Task: estimate the r²SCAN result for an O atom (neighbours Zn at 1.95 Å (which has 4 O), Zn at 1.96 Å (5 O), In at 2.21 Å (6 O), In at 2.28 Å (6 O)) in amorphous InGaZnO4 of low density (5.53 g/cm³) (defect-free, quenched sample 8) (remark: not checked against measurements; a learned potential made the glass).
Answer: O 1s XPS binding energy shift (initial-state approximation) referenced to the mean of all O sites in the defect-free film -0.59 eV